formula & method & remark & static dielectric constant \\
\hline
Ge–As–Te glass (18 at.% Ge, 45 at.% As and 37 at.% Te) & r2SCAN meta-GGA & a learned potential made the glass & 19.7 \\
Zr-Al-O-N glass (cation ratio Zr:Al = 82:18, N/(N+O) = 0.32) & r2SCAN meta-GGA & a learned potential made the glass & 24.3 \\
ZnSnZrO$_{x}$ glass (Zn:Sn:Zr = 53:39:8) & r2SCAN meta-GGA & a learned potential made the glass & 14.8 \\
AlLaSiO$_{x}$ glass (Al:La:Si = 35:35:30) & r2SCAN meta-GGA & a learned potential made the glass & 11.7 \\
TiNbO$_{x}$ glass (Ti:Nb = 52:48) & r2SCAN meta-GGA & a learned potential made the glass & 27.4 \\
amorphous Si53Ca36Al11 oxynitride with 48% N & r2SCAN meta-GGA & a learned potential made the glass & 10.2 \\
La-Al-Hf-O-N glass (cation ratio La:Al:Hf = 50:29:21, N/(N+O) = 0.36) & r2SCAN meta-GGA & a learned potential made the glass & 21.2 \\
SiTiLiO$_{x}$ glass (Si:Ti:Li = 67:20:13) & r2SCAN meta-GGA & a learned potential made the glass & 5.86 \\
amorphous Sn80Zr14Ge6 oxide & r2SCAN meta-GGA & a learned potential made the glass & 16.0 \\
HfTiYSiO$_{x}$ glass (Hf:Ti:Y:Si = 40:31:16:13) & r2SCAN meta-GGA & a learned potential made the glass & 18.4 \\
amorphous In71Sn18Al11 oxide & r2SCAN meta-GGA & a learned potential made the glass & 15.5 \\
Si-Ca-O-N glass (cation ratio Si:Ca = 59:41, N/(N+O) = 0.17) & r2SCAN meta-GGA & a learned potential made the glass & 8.91 \\
Si$_{0.195}$B$_{0.532}$N$_{0.273}$:H glass (23 at.% H, 1.974 g/cc) & r2SCAN meta-GGA & a learned potential made the glass & 7.66 \\
Ge–As–Se–S glass (15 at.% Ge, 11 at.% As, 55 at.% Se and 19 at.% S) & r2SCAN meta-GGA & a learned potential made the glass & 7.52 \\
Sn-Ga-In-O glass (cation ratio Sn:Ga:In = 60:28:12) & r2SCAN meta-GGA & a learned potential made the glass & 13.9 \\
tantalum yttrium zirconium oxide glass (Y/(Ta+Y+Zr) = 0.14, Zr/(Ta+Y+Zr) = 0.06) & r2SCAN meta-GGA & a learned potential made the glass & 17.2 \\